Simulation summary

## Cu₂NaS₂ (Pnnm)
r²SCAN, from the optical spectrum results
plasma frequency of the conduction electrons: 3.34 eV

## CrKS₄Sn (P2/m)
r²SCAN results
remark: or more
effective hole mass mh* along the direction of largest mass: 50 m_e

## Cu2SiSe4 (I-42m)
r²SCAN results
D_calc: 5.06 g/cc
ΔE vs. competing phases: 61 meV atom⁻¹
E_coh: 3.51 eV/atom
density of states at the Fermi level: 0.81 per eV per atom

## CsF₆LuRb₂ (Fm-3m)
r²SCAN, of the electrons alone, at long wavelengths results
RI: 1.411
linear birefringence: 0.000

## NaPbSn (P-6m2)
r²SCAN results
D_calc: 6.86 g/cc
ΔE vs. competing phases: 42 meV atom⁻¹
E_coh: 2.54 eV/atom
density of states at the Fermi level: 0.33 per eV per atom

## Na₂O₂Sn (Pbca)
r²SCAN+rVV10 with independent particles and HSE06's gap, where absorption reaches 1 per μm results
remark: by direct transitions alone, 0.33 eV above the indirect gap
photon energy at which the absorption coefficient reaches 1 μm⁻¹: 3.08 eV

## Tl2S (P31m)
HSE06 results
computed bandgap energy: 1.35 eV
experiment: Tl2S (R-3): band gap 1.2 eV

## scheelite-type HfSiO4 (I41/a)
r²SCAN, averaged at 300 K results
mean hole effective mass mh*: 2.30 m_e

## InLiS₂ (Pmc2₁)
G0W0 with spin-orbit coupling results
computed bandgap energy: 3.62 eV
experiment: InLiS2 (Pna21): band gap 3.57 eV (298 K)

## MoNb₂Si₂ (P4/mbm)
r²SCAN with the coupling to phonons results
electronic heat capacity coefficient γel (r2SCAN functional): 9.36 mJ/(mol K²)

## Co₂FeO₆ (C2/m)
r²SCAN results
remark: the magnetic order is undecided
maximum local moment m_max: 1.93 μ_B
μ_0M_s: 0.00 T
abs(P(EF)): 0.0 %
E(lowest non-FM order) − E(FM): -2.2 meV per magnetic atom

## LiMnP (P4/nmm)
r²SCAN+rVV10, averaged at 300 K results
mean hole effective mass mh*: 1.01 m_e

## SiSrTe₄Zn (I222)
r²SCAN+rVV10 results
computed minimum direct energy gap: 0.99 eV

## B₇O₁₂Y (P-3)
r²SCAN results
D_calc: 2.59 g/cc
ΔE vs. competing phases: 81 meV atom⁻¹
E_coh: 6.76 eV/atom

## ZrGa3SiTe (P4/nmm)
r²SCAN, for the best-conducting or the mean polarisation results
energy of the first plasmon for the polarisation of highest conductivity or averaged over polarisations: 16.52 eV

## CoCu₂O₄Rh (R-3m)
r²SCAN results
enthalpy of formation: -0.92 eV/atom